| Crystal | Space group | Case | Theory | Remark | net spin moment [μ_B/atom] | measured |
|---|---|---|---|---|---|---|
| VH4O2Cl2 | C2/m, no. 12 | - | r²SCAN | not the ground state | 0.33 | - |
| PbVO2H | P4/mmm, no. 123 | lattice parameters set to BaVO2H values | WC | - | 0.36 | - |
| MnSi2 | P4/mmm | - | HSE | - | 0.31 | - |
| TiAg | Pmma, no. 51 | (010) in-plane biaxial strain of +2.4%, no out-of-plane cell relaxation | LDA+SOC | - | 0.28 | - |
| Ag4Co | I4/m, no. 87 | - | BEEF-vdW | - | 0.34 | - |
| MnGaGe | P4/nmm, no. 129 | [100] axis strained uniaxially by -2.4% | BEEF-vdW | - | 0.73 | unstrained MnGaGe (Cu2Sb type, P4/nmm): saturation moment per atom 0.553 μB |
| AcCuF6 | C2/m, no. 12 | P = 10 GPa | r²SCAN | - | 0.00 | - |
| ZrTi2Co6Sn3 | Immm, no. 71 | - | r2SCAN+rVV10 | - | 0.50 | - |